formula  case  method  remark  (0/-1) charge transition level above the VBM of 4H-SiC [eV]
Al on Si's site near the interface of nitrided SiO2 on 4H-SiC(11-20)  2.1 Å into the 4H-SiC from interface 1  TASK  one site in one model; one charge is only metastable; the same calculation in HSE06 missed its lab check  -0.02